Computed values

formula	symmetry	system	functional	result
LiInSe2	P-42c	-	DFT-r2SCAN	E<sub>f</sub> -1.05 eV atom⁻¹
orthorhombic PrPtH<sub>5</sub>	Pmc2<sub>1</sub>	-	DFT-r2SCAN	lowest optical phonon frequency ω<sub>opt</sub>(Γ) 57 cm-1; maximum phonon frequency ω<sub>max</sub> at the Gamma point (no NAC) 2189 cm-1
cubic GdMgCo<sub>4</sub>	F-43m	-	DFT-r2SCAN	magnetic moment per atom 0.27 μ_B/atom
monoclinic PbGe(AsO<sub>4</sub>)<sub>2</sub>	C2/m	-	DFT-r2SCAN	magnetic moment per atom 0.00 μ_B/atom
monoclinic B<sub>28</sub>O<sub>41</sub>Cl<sub>2</sub>	C2	-	r2SCAN+rVV10	crystal density 2.41 g/cm³; energy relative to competing phases 30 meV/atom; crystal binding energy relative to isolated atoms 6.67 eV atom⁻¹
hexagonal ScTi<sub>6</sub>Ge	P-6m2	-	DFT-r2SCAN	mean atomic volume 17.3 Å³/atom
CsCl-type PdIn	-	-	DFT-r2SCAN	K<sub>0</sub> 134 GPa
orthorhombic CaCu<sub>2</sub>O<sub>4</sub>	Cmmm	-	DFT-r2SCAN	E<sub>f</sub> -1.43 eV atom⁻¹
cubic LuPtAuIn	F-43m	-	DFT-PBE	shear modulus μ 24.9 GPa; Young's modulus 69 GPa
monoclinic Sr<sub>2</sub>CoO<sub>4</sub>	C2/m	-	r2SCAN+U	max. atomic moment 2.97 μB; net magnetization 0.00 T; FM stabilisation energy against the most favourable competing order -30 meV per magnetic atom
rhombohedral NiBe<sub>9</sub>	R3m	NM calculation	DFT-r2SCAN	E<sub>f</sub> -0.04 eV atom⁻¹
triclinic Na<sub>6</sub>Si<sub>2</sub>O<sub>7</sub>	P-1	-	DFT-HSE06	calculated electronic band gap 5.27 eV